Simulation summary

With DFT (PBEsol), we obtain for α-Cr2O3 ((0001) plane strained biaxially by -3%, remaining dimensions unchanged) a mean distance to the closest neighbouring atom of 1.900 Å, a smallest first-neighbour distance of chromium of 1.900 Å and a largest Cr–ligand distance in the first coordination shell of 1.972 Å.
With DFT (PBE), we obtain for a sheet of HfTiSe4 (+0.75% biaxial strain in its plane) a mean distance to the closest neighbouring atom of 2.610 Å, a z_max − z_min of the atomic positions of 3.145 Å, a smallest first-neighbour distance of selenium of 2.598 Å and a largest Se–ligand distance in the first coordination shell of 2.673 Å.
With DFT (PBE), we obtain for BiO4V (space group No. 65) (at the lattice parameters of BiNbO4) a mean distance to the closest neighbouring atom of 2.011 Å and an average distance from the V site to its 6 nearest neighbors of 1.980 Å.
Calculations on Br6K2ScTl (space group No. 225) (at the lattice parameters of K2TlGaBr6) with DFT (PBEsol) yield a mean distance to the closest neighbouring atom of 2.894 Å and an average distance from the Sc site to its 6 nearest neighbors of 2.585 Å.
With DFT (PBE), we obtain for an atomically thin sheet of S3Sb2 (in-plane εxx = εyy = -2%) a mean distance to the closest neighbouring atom of 2.496 Å, a smallest first-neighbour distance of antimony of 2.468 Å and a largest Sb–ligand distance in the first coordination shell of 2.855 Å.
Calculations on delta-MoN (space group No. 186) ((0001) plane strained biaxially by +2%, remaining dimensions unchanged) with DFT (PBE) yield a mean distance to the closest neighbouring atom of 2.164 Å, a smallest first-neighbour distance of molybdenum of 2.151 Å and a largest Mo–ligand distance in the first coordination shell of 2.258 Å.
Calculations on MnNiP (space group P-62m) (-3.6% biaxial strain in the (0001) plane, other dimensions held) with DFT-LDA yield a mean distance to the closest neighbouring atom of 2.166 Å, a smallest first-neighbour distance of manganese of 2.276 Å and a largest Mn–ligand distance in the first coordination shell of 2.607 Å.
Calculations on an atomically thin sheet of S2Sb2Se with DFT (PBE) yield a mean distance to the closest neighbouring atom of 2.503 Å, a z_max − z_min of the atomic positions of 3.174 Å, a length of lattice vector a of 4.542 Å, a unit cell dimension b of 13.17 Å and an average distance from the Sb site to its 3 nearest neighbors of 2.535 Å.